{"compound": "Ac2AlInTe4", "space_group": "Pm", "method": "TM", "hole mass (harmonic mean over directions) [m_e]": 0.291}
{"compound": "La2FeAlO6", "space_group": "I4/m", "method": "PBEsol", "remark": "not the ground state", "hole mass (harmonic mean over directions) [m_e]": 1.513, "largest spin moment on one atom [μB]": 3.872}